an extra Pt atom in fluorosilicate glass (SiOF) with 7% F, charge +1, mean over cells' lowest sites by r2SCAN meta-GGA (remark: this method missed its lab check; the glass is a bond-switching model) => nearest-neighbor distance of Pt 2.11 Å
interstitial Pt atom in amorphous hydrogenated silicon carbonitride, a-SiCN:H, containing 39 at.% H, q = 0, average of the lowest-energy sites of the cells by r2SCAN meta-GGA (remark: this method missed its lab check; the glass is a bond-switching model) => nearest-neighbor distance of Pt 1.87 Å